First-principles data

crystal; symmetry; functional; product of density and phonon-limited resistivity at 300 K [μΩ cm g/cm³]
Sc5SiTe5; C2/m; derived from the Boltzmann equation for a metal (on r2SCAN's electron-phonon coupling, with PBEsol's spin-orbit correction); 198.0